Computed values

| Compound | Space group | System | Theory | Remark | Result |
|---|---|---|---|---|---|
| Mn2InMo3Se8 | R-3m | - | DFT-r2SCAN | without LO-TO splitting | top optical phonon 237 cm⁻¹ |
| Al2Co3Fe | P4/mmm, no. 123 | (102) surface plane | r2SCAN+rVV10 | - | work function 4.49 eV |
| MgBa2Na6 | C2/m, no. 12 | - | r2SCAN, from the Fermi surface | - | mean plasma frequency 2.43 eV |
| CdRb2O2 | Pbcn, no. 60 | - | DFT-HSE06 | - | theoretical band gap 2.75 eV |
| yavapaiite-type BaTiP2O8 | - | - | DFT-r2SCAN | - | density 3.74 g/cm³; energy above competing phases -33 meV/atom; cohesive energy 5.99 eV/atom |
| TaScC2 | R-3m, no. 166 | - | DFT-r2SCAN | - | volume 11.7 Å³ per atom |
| Ti2GeSi3 | C2221, no. 20 | - | DFT-r2SCAN | - | bulk modulus 141 GPa |
| Ni3RuSi2 | Pmc21 | - | DFT-r2SCAN | - | density 8.07 g/cm³; energy above competing phases -10 meV/atom; cohesive energy 5.45 eV/atom; states at Fermi level 0.35 per eV per atom |
| Ca2SnGeN4 | Pmn21 | - | HSE06 with spin-orbit coupling, on the junction's k-mesh | - | theoretical band gap of the junction's crystal, with spin-orbit coupling 2.10 eV |
| K3NdSb2O6 | P-3m1 | - | DFT-r2SCAN | - | shear modulus 25 GPa; Young's modulus 62 GPa |
| In2MgO4 | P4122, no. 91 | - | DFT-r2SCAN | - | energy of formation -2.15 eV per atom |
| Ag2SrSe2 | P-3m1, no. 164 | (10-11) surface plane | r2SCAN+rVV10 | - | surface energy 0.44 J/m² |
| Cd2HgMgTe4 | I-42m, no. 121 | - | r2SCAN+rVV10 | - | energy of formation -0.55 eV per atom |
| AlCdSbS | Pmn21, no. 31 | - | HSE06 with spin-orbit coupling where it matters, over all directions | - | mean electron mass 0.16 electron masses |
| EuEr2S4 | Pnma | - | DFT-r2SCAN | - | volume 23.5 Å³ per atom |
| InAuSe2 | I-42m, no. 121 | gap: G0W0, wavelength: 248, thickness: 500 | DFT-r2SCAN | - | theoretical Kane energy of the transition across the least direct gap 2.47 eV |
| Mg5Y4Sr | P4/mmm, no. 123 | - | DFT-r2SCAN | - | energy of formation -0.09 eV per atom |
| CuMg2InS4 | I-42m | - | DFT-r2SCAN | - | density 3.35 g/cm³; energy above competing phases 30 meV/atom |
| LiSiS2 | P2/m | - | r2SCAN+rVV10 | - | net moment 0.00 μB per atom |
| GeH3Cl | Cmc21 | (110) surface | r2SCAN+rVV10 | - | surface energy 0.10 J/m² |
| Al3CuSb2Te2 | P-4m2, no. 115 | - | DFT-r2SCAN | - | energy of formation -0.34 eV per atom |
| Mn2LuO5 | Pbam, no. 55 | - | Boltzmann equation in r2SCAN | - | share of the lattice thermal conductivity that is tunnelling between modes at 300 K by the Boltzmann equation in r2SCAN 5.65 %; mean width of the phonons, as a share of their frequency, at 300 K by the Boltzmann equation in r2SCAN 1.42 % |
| Co2CrB4 | Immm, no. 71 | - | DFT-r2SCAN | - | energy of formation -0.31 eV per atom |
| Sn2Ni2ZrSc | R3m, no. 160 | - | DFT-r2SCAN | - | ratio of the second-greatest to the greatest of the three principal plasma energies 1; share of sunlight that a flat surface absorbs 56 %; transmittance of daylight through a film 10 nm thick 30 %; plasmonic quality −ε1/ε2 at 633 nm 0.00; reflectance at 633 nm 44 %; contrast of the reflectance between polarisations at 633 nm 1 points |